Relaxed structures from a DFT study of these cases:
- (cyclopentadienyl)tris(dimethylamido)hafnium adsorbed on a full inhibitor layer of hexanethiol (bound by HexSH → C6H13S* + ½ H2; 6.1 per nm²) on bare W(110)
- the reaction HfCp(NMe2)3 → Hf(C5H5)(NMe2)2* + NMe2* (HfCp(NMe2)3 = (cyclopentadienyl)tris(dimethylamido)hafnium) at a full inhibitor layer of hexanethiol (bound by HexSH → C6H13S* + ½ H2; 6.1 per nm²) on bare W(110)
- the reaction HfCp(NMe2)3 → C11H22HfN3* + H* (by C-H scission; HfCp(NMe2)3 = (cyclopentadienyl)tris(dimethylamido)hafnium) at a full inhibitor layer of hexanethiol (bound by HexSH → C6H13S* + ½ H2; 6.1 per nm²) on bare W(110)
- the reaction [C6H13S]* + HfCp(NMe2)3 → NMe2* + [C6H13S]Hf(C5H5)(NMe2)2 (HfCp(NMe2)3 = (cyclopentadienyl)tris(dimethylamido)hafnium) at a full inhibitor layer of hexanethiol (bound by HexSH → C6H13S* + ½ H2; 6.1 per nm²) on bare W(110)
- (cyclopentadienyl)tris(dimethylamido)hafnium adsorbed on a full inhibitor layer of hexanethiol (bound by HexSH → C6H13S* + ½ H2; 6.1 per nm²), less one molecule per cell, on bare W(110)
- the reaction HfCp(NMe2)3 → C11H22HfN3* + H* (by C-H scission; HfCp(NMe2)3 = (cyclopentadienyl)tris(dimethylamido)hafnium) at a full inhibitor layer of hexanethiol (bound by HexSH → C6H13S* + ½ H2; 6.1 per nm²), less one molecule per cell, on bare W(110)
- the reaction [C6H13S]* + HfCp(NMe2)3 → NMe2* + [C6H13S]Hf(C5H5)(NMe2)2 (HfCp(NMe2)3 = (cyclopentadienyl)tris(dimethylamido)hafnium) at a full inhibitor layer of hexanethiol (bound by HexSH → C6H13S* + ½ H2; 6.1 per nm²), less one molecule per cell, on bare W(110)
- the reaction HfCp(NMe2)3 → Hf(C5H5)(NMe2)2* + NMe2* (HfCp(NMe2)3 = (cyclopentadienyl)tris(dimethylamido)hafnium) at a full inhibitor layer of hexanethiol (bound by HexSH → C6H13S* + ½ H2; 6.1 per nm²), less one molecule per cell, on bare W(110)

They can include metastable forms and reference structures, such as a clean host or a free molecule. Learned potentials proposed many of the starting structures, and made any amorphous part.

A slab (C65H140HfN3S9W84), relaxed in r2SCAN+rVV10 with the first 42 atoms held:
302
Lattice="12.9382 0 0 -5.9863 11.47 0 0 0 37.5" pbc="T T F"
W 3.862 0.273 6
W 11.586 0.819 6
W 6.373 1.365 6
W 1.159 1.912 6
W 8.883 2.458 6
W 3.669 3.004 6
W -1.545 3.55 6
W 6.179 4.096 6
W 0.965 4.643 6
W 8.69 5.189 6
W 3.476 5.735 6
W -1.738 6.281 6
W 5.986 6.827 6
W 0.772 7.374 6
W 8.497 7.92 6
W 3.283 8.466 6
W -1.931 9.012 6
W 5.793 9.558 6
W 0.579 10.104 6
W -4.635 10.651 6
W 3.09 11.197 6
W 0 0 8.235
W 7.724 0.546 8.235
W 2.51 1.092 8.235
W 10.235 1.639 8.235
W 5.021 2.185 8.235
W -0.193 2.731 8.235
W 7.531 3.277 8.235
W 2.317 3.823 8.235
W 10.042 4.37 8.235
W 4.828 4.916 8.235
W -0.386 5.462 8.235
W 7.338 6.008 8.235
W 2.124 6.554 8.235
W -3.09 7.101 8.235
W 4.635 7.647 8.235
W -0.579 8.193 8.235
W 7.145 8.739 8.235
W 1.931 9.285 8.235
W -3.283 9.832 8.235
W 4.441 10.378 8.235
W -0.772 10.924 8.235
W -1.752 6.289 10.445
W 5.993 6.82 10.448
W -1.926 9.011 10.449
W 0.569 10.106 10.446
W 3.857 0.275 10.452
W 11.591 0.837 10.475
W 6.383 1.365 10.453
W 1.179 1.924 10.484
W 8.88 2.456 10.475
W 3.682 2.998 10.45
W -1.541 3.549 10.505
W 6.178 4.1 10.456
W 0.961 4.645 10.491
W 8.698 5.184 10.457
W 3.475 5.729 10.502
W 0.767 7.371 10.498
W 8.487 7.934 10.452
W 3.28 8.466 10.482
W 5.779 9.55 10.491
W -4.633 10.659 10.466
W 3.09 11.192 10.497
W 7.719 0.546 12.621
W 2.526 1.085 12.638
W 5.033 2.19 12.618
W 10.016 4.381 12.621
W 4.834 4.918 12.627
W 7.35 6.018 12.624
W 2.131 6.573 12.612
W -3.089 7.122 12.635
W -0.586 8.189 12.625
W 7.159 8.74 12.623
W -3.265 9.83 12.645
W 4.49 10.458 12.628
W -0.777 10.936 12.628
W -0.19 2.684 12.674
W 7.531 3.288 12.658
W -5.941 11.465 12.665
W 10.236 1.664 12.798
W 2.358 3.805 12.775
W -0.421 5.503 12.752
W 4.676 7.646 12.767
W 1.904 9.324 12.757
S 3.61 9.029 14.438
S 3.526 2.402 14.516
S 1.255 5.144 14.469
S -2.29 5.853 14.537
S 5.811 6.24 14.507
S 0.089 9.66 14.513
S -4.844 10.142 14.486
S 8.259 1.947 14.556
S 11.564 2.413 14.75
H 11.555 0.14 15.631
H 6.363 0.983 15.725
H 7.931 8.074 15.74
H 3.503 0.388 15.838
H 5.662 4.229 15.831
H 8.701 5.212 15.789
H -1.731 8.689 15.766
C 11.926 1.097 16.009
C 7.4 1.172 16.019
H 1.994 1.298 16.024
C 3.083 1.381 16.022
H 10.05 4.077 16.048
C 9.768 5.133 16.021
H 4.184 5.199 15.968
C 5.277 5.238 16.001
H -0.224 7.792 16.024
C -0.667 8.792 15.996
H 6.517 9.123 16.003
C 7.61 9.094 15.971
H 0.075 1.034 16.092
H -0.272 4.371 16.126
H 3.557 7.353 16.123
H 2.055 8.289 16.074
C 3.143 8.362 16.11
H 7.9 0.208 16.154
H 1.246 3.463 16.167
C 0.814 4.466 16.158
C 7.533 2.056 17.247
H 6.825 2.889 17.181
C -4.697 9.642 17.236
H -3.604 9.569 17.159
H 3.224 10.201 17.23
H -0.923 10.551 17.199
H 10.207 1.359 17.267
C 11.291 1.502 17.329
C 3.613 2.03 17.286
H 4.709 2.039 17.259
H 8.527 2.516 17.264
H 3.304 3.082 17.317
C 1.274 5.288 17.336
H 2.363 5.408 17.322
H 6.907 5.847 17.253
C -2.765 5.866 17.285
C 5.81 5.878 17.268
H -1.673 5.974 17.31
H 0.851 6.298 17.284
H -3.166 6.887 17.269
H 5.545 6.943 17.283
C 3.614 9.178 17.291
H 4.707 9.262 17.28
C -0.399 9.589 17.259
H 0.669 9.835 17.319
H -4.925 10.71 17.322
H 11.449 2.577 17.483
H 8.02 7.863 18.446
H 5.704 11.152 18.43
H 3.424 0.27 18.522
C 11.841 0.763 18.542
C 3.126 1.326 18.547
C 7.323 1.282 18.545
H 5.552 4.149 18.533
H 10.138 4.125 18.545
H 8.631 5.01 18.535
C 9.72 5.14 18.548
H 4.195 5.245 18.543
C 5.292 5.213 18.539
H -1.883 8.616 18.49
C -0.812 8.848 18.527
C 7.758 8.927 18.495
H 6.661 8.959 18.527
H 8.022 0.433 18.564
H 6.321 0.837 18.559
H -0.012 0.916 18.589
H 2.028 1.321 18.551
H -0.248 4.489 18.639
C 0.843 4.61 18.638
H 3.536 7.48 18.606
H -0.303 7.875 18.556
H 2.06 8.416 18.569
C 3.153 8.508 18.582
H 1.257 3.593 18.669
H 10.139 1.028 19.831
C 11.216 1.237 19.847
C 3.628 1.973 19.831
H 4.725 1.956 19.844
C 7.533 2.124 19.796
H 8.532 2.573 19.769
H 3.347 3.034 19.841
H 6.831 2.968 19.796
H 6.916 5.819 19.818
C -2.802 5.852 19.829
C 5.819 5.866 19.811
H -1.714 6.003 19.827
H -3.239 6.859 19.844
H 5.57 6.935 19.803
C -4.629 9.538 19.777
H -3.532 9.501 19.76
C -0.495 9.618 19.803
H 0.57 9.887 19.814
H 3.191 10.253 19.849
H -4.888 10.603 19.812
H -1.039 10.572 19.801
H 11.313 2.33 19.915
C 1.273 5.368 19.885
H 2.359 5.521 19.86
H 0.834 6.374 19.871
C 3.579 9.226 19.853
H 4.673 9.317 19.874
H 8.064 7.788 21.001
H 6.704 8.877 21.045
C 7.801 8.851 21.038
H 5.791 10.982 20.994
H 3.348 0.229 21.056
H 8.075 0.488 21.074
C 11.833 0.603 21.084
H -0.037 0.848 21.115
H 6.371 0.868 21.1
H 2 1.337 21.078
C 3.096 1.295 21.087
C 7.367 1.327 21.083
H 10.202 4.11 21.083
H 5.521 4.159 21.083
H 8.652 4.915 21.07
C 9.732 5.102 21.091
C 5.276 5.227 21.082
H 4.181 5.271 21.064
H 3.516 7.484 21.101
H -0.296 7.889 21.061
H 2.016 8.378 21.055
C 3.104 8.499 21.104
H -1.898 8.573 21.052
C -0.837 8.843 21.069
H 1.336 3.661 21.188
H -0.191 4.518 21.216
C 0.897 4.666 21.184
C 7.576 2.16 22.339
C -4.605 9.47 22.322
H -3.512 9.503 22.324
C -0.516 9.603 22.348
H 10.106 0.806 22.371
C 11.173 1.041 22.381
C 3.62 1.912 22.376
H 4.712 1.873 22.415
H 8.577 2.599 22.352
H 6.86 2.985 22.392
C 1.353 5.433 22.419
H 2.434 5.595 22.403
C -2.836 5.834 22.374
H 6.886 5.81 22.418
C 5.796 5.876 22.357
H -1.756 5.996 22.439
H -3.316 6.815 22.421
H 5.532 6.937 22.396
C 3.484 9.204 22.396
H 0.547 9.856 22.399
H 3.028 10.197 22.448
H -4.963 10.497 22.446
H -1.076 10.54 22.403
H 11.271 2.121 22.532
H 3.326 2.963 22.459
H 0.879 6.417 22.472
H 4.566 9.339 22.472
H 7.458 1.563 23.247
H 5.384 5.397 23.249
H 8.02 8.899 23.199
H -0.763 9.017 23.236
H 11.616 0.549 23.251
H 3.238 1.39 23.255
H 1.112 4.896 23.337
H 9.796 5.272 23.26
H 3.156 8.638 23.272
H 0.616 2.307 23.493
H -1.028 4.016 24.049
H 6.136 9.279 24.407
C 0.766 2.129 24.571
H 3.221 11.448 24.615
H 1.047 1.081 24.694
H 9.405 2.638 24.758
H 1.622 2.749 24.881
C -0.81 3.82 25.112
H 4.595 9.75 25.123
N -0.424 2.446 25.334
H -0.007 4.515 25.405
C 5.64 9.55 25.35
H -4.702 10.143 25.382
C 9.268 0.556 25.524
C 9.367 1.963 25.6
H -1.696 4.085 25.691
H 5.685 8.66 25.999
N 6.274 10.69 25.975
C -5.281 10.364 26.292
Hf 11.577 1.074 26.521
C 9.274 0.044 26.845
H -4.791 11.19 26.811
H 7.719 9.475 26.938
C 9.445 2.322 26.965
H 3.238 10.472 27.122
H 9.541 3.324 27.359
C 9.384 1.135 27.737
H 0.693 3.125 27.788
N -0.332 1.364 28.26
C 0.545 2.45 28.632
H 9.426 1.078 28.814
H 1.532 2.077 28.948
H 5.784 11.077 29.058
C 12.415 0.439 29.357
H 0.143 3.037 29.474
H 0.433 0.006 29.688
H 11.955 0.922 30.234
